Computed values

dissociative electron capture by gaseous B(GeH₃)Cl₂ to give B(GeH₃)Cl + Cl⁻ was studied in CCSD(T)//ωB97X-D3(BJ) (remark: not checked against measurements), where its 0 K thermochemical threshold energy equals 1.53 eV.
Within B2GP-PLYP-D3(BJ)//ωB97X-D3(BJ), the gas-phase dissociative electron attachment e⁻ + SiFCl3 → SiCl3 + F⁻ (remark: not checked against measurements) is found to have a 0 K thermochemical threshold energy of 3.18 eV.
the gas-phase ion-pair formation e⁻ + SnH3(OiPr) → SnH3⁻ + OiPr⁺ (rearranged) + e⁻ was studied in B2GP-PLYP-D3(BJ)//ωB97X-D3(BJ) (remark: not checked against measurements), where its 0 K thermochemical threshold energy equals 7.17 eV.
Within r2SCAN-D4//ωB97X-D3(BJ), the GeCl₂(NiPr₂) + Cl⁺ + 2e⁻ channel in the electron ionization of gas-phase GeCl₃(NiPr₂) (remark: not checked against measurements) is found to have a 0 K thermochemical threshold energy of 16.65 eV.
the FeI + I⁺ + 2e⁻ channel in the electron ionization of gas-phase FeI₂ was studied in ωB97M-V//ωB97X-D3(BJ) (remark: not checked against measurements; includes a large, rough spin-orbit shift; a ground state's spin is unsure), where its 0 K thermochemical threshold energy equals 13.75 eV.
Within PBE0-D3(BJ)//ωB97X-D3(BJ), the gas-phase dissociative ionization e⁻ + LaCl2Br → LaClBr + Cl⁺ + 2 e⁻ (remark: not checked against measurements) is found to have a 0 K thermochemical threshold energy of 18.22 eV.
dissociative electron ionisation of an isolated SiFCl₃ molecule into SiFCl₂⁺, atomic chlorine and 2 outgoing electrons was studied in r2SCAN-D4//ωB97X-D3(BJ) (remark: not checked against measurements), where its 0 K thermochemical threshold energy equals 12.96 eV.
the electron-induced cleavage of a free Re(OH)₂ molecule into neutral Re(OH), the OH⁺ fragment ion and 2 outgoing electrons was studied in r2SCAN-D4//ωB97X-D3(BJ) (remark: not checked against measurements; a ground state's spin is unsure), where its 0 K thermochemical threshold energy equals 17.64 eV.
the gas-phase dissociative electron attachment e⁻ + NbFCl3 → NbFCl2 + Cl⁻ was studied in ωB97M-V//ωB97X-D3(BJ) (remark: not checked against measurements), where its 0 K thermochemical threshold energy equals 0.41 eV.
dissociative ionization of gaseous TiH₄ by electron impact to give rearranged TiH₃⁺, neutral H and 2 outgoing electrons was studied in r2SCAN-D4//ωB97X-D3(BJ) (remark: not checked against measurements), where its 0 K thermochemical threshold energy equals 9.64 eV.
dissociative electron attachment to gas-phase SiHClI₂ yielding SiClI₂⁻ + H was studied in B2GP-PLYP-D3(BJ)//ωB97X-D3(BJ) (remark: not checked against measurements), where its 0 K thermochemical threshold energy equals 0.44 eV.
Within CCSD(T)//ωB97X-D3(BJ), the gas-phase ion-pair formation e⁻ + NbMe2 → NbMe⁺ + CH3⁻ + e⁻ (remark: not checked against measurements) is found to have a 0 K thermochemical threshold energy of 9.47 eV.
Within PBE0-D3(BJ)//ωB97X-D3(BJ), the NbF₃ + O⁺ + 2e⁻ channel in the electron ionization of gas-phase NbOF₃ (remark: not checked against measurements; a ground state's spin is unsure) is found to have a 0 K thermochemical threshold energy of 21.38 eV.
the gas-phase ion-pair formation e⁻ + ClCO → CO⁺ + Cl⁻ + e⁻ was studied in CCSD(T)//ωB97X-D3(BJ) (remark: not checked against measurements), where its 0 K thermochemical threshold energy equals 10.69 eV.
the electron-induced dipolar dissociation of gaseous NbO₂ into O⁻ and NbO⁺ was studied in ωB97M-V//ωB97X-D3(BJ) (remark: not checked against measurements; unsure, as CCSD(T) disagrees), where its 0 K thermochemical threshold energy equals 11.88 eV.
the gas-phase dissociative ionization e⁻ + TeOBr2 → TeBr2 + O⁺ + 2 e⁻ was studied in ωB97M-V//ωB97X-D3(BJ) (remark: not checked against measurements), where its 0 K thermochemical threshold energy equals 17.18 eV.
Within CCSD(T)//ωB97X-D3(BJ), dissociative electron ionisation of an isolated AsOBr molecule into AsO⁺, atomic bromine and 2 outgoing electrons (remark: not checked against measurements) is found to have a 0 K thermochemical threshold energy of 11.05 eV.
the gas-phase dissociative electron attachment e⁻ + Mo(NtBu)(OH)2 → Mo(NtBu)(OH)⁻ + OH was studied in r2SCAN-D4//ωB97X-D3(BJ) (remark: not checked against measurements; a ground state's spin is unsure), where its 0 K thermochemical threshold energy equals 3.54 eV.
Within B2GP-PLYP-D3(BJ)//ωB97X-D3(BJ), the gas-phase dissociative electron attachment e⁻ + GaMe2(OSiH3) → GaMe2⁻ + SiH3O (remark: not checked against measurements) is found to have a 0 K thermochemical threshold energy of 4.09 eV.
the gas-phase DEA channel La(CF₃)₂ + e⁻ → La(CF₃)⁻ (rearranged) + CF₃ was studied in B2GP-PLYP-D3(BJ)//ωB97X-D3(BJ) (remark: not checked against measurements; the neutral has a lower form), where its 0 K thermochemical threshold energy equals 0.73 eV.
the gas-phase dissociative electron attachment e⁻ + Si(NMe2)(OMe)3 → Si(OMe)3 + NMe2⁻ was studied in PBE0-D3(BJ)//ωB97X-D3(BJ) (remark: not checked against measurements), where its 0 K thermochemical threshold energy equals 3.76 eV.
Within PBE0-D3(BJ)//ωB97X-D3(BJ), the electron-induced dipolar dissociation of gaseous AuCl(CO) into Cl⁻ and Au(CO)⁺ (remark: not checked against measurements) is found to have a 0 K thermochemical threshold energy of 8.72 eV.
Within CCSD(T)//ωB97X-D3(BJ), the gas-phase dissociative ionization e⁻ + RhMeCl2 → RhMeCl⁺ + Cl + 2 e⁻ (remark: not checked against measurements; a ground state's spin is unsure) is found to have a 0 K thermochemical threshold energy of 11.73 eV.
Within ωB97M-V//ωB97X-D3(BJ), the gas-phase ion-pair formation e⁻ + TiF4(OMe2) → TiF3(OMe2)⁺ + F⁻ + e⁻ (remark: not checked against measurements) is found to have a 0 K thermochemical threshold energy of 9.05 eV.